First-principles data

zinc-blende ZnSe (F-43m, No. 216), Co_{i} defect by DFT-HSE06 → nearest-neighbour Co–Se distance, charge state +2 2.43 Å, nearest-neighbour Co–Zn distance, charge state +1 2.59 Å
2H-WSe2 (P63/mmc), interstitial Co by r2SCAN+rVV10 → nearest-neighbour Co–Se distance, charge state +1 2.26 Å, nearest-neighbour Co–Se distance, charge state 0 2.22 Å
wurtzite CdSe, Co_{Cd} defect by DFT-HSE06 → nearest-neighbour Co–Se distance, charge state 0 2.47 Å, displacement of Co from the lattice site in charge state 0 0.02 Å